{"compound": "SrPbO3", "space_group": "R-3", "method": "SevenNet-0 (machine-learned potential)", "B0 [GPa]": 94}
{"compound": "TaCo2B2", "space_group": "I4/mmm", "system": "-2.25% biaxial strain parallel to (110)", "method": "HSE06 hybrid DFT", "remark": "without LO-TO splitting", "maximum zone-center phonon frequency (no LO-TO splitting) [cm^-1]": 725}
{"compound": "Al8P5Sb3", "space_group": "Pm", "method": "HSE06 hybrid DFT", "computed lowest direct bandgap [eV]": 1.068}
{"compound": "LiS8", "space_group": "C2/m", "method": "BEEF-vdW", "D(E) averaged from about 0.2 eV below to about 0.2 eV above EF [states/eV per atom]": 0.323}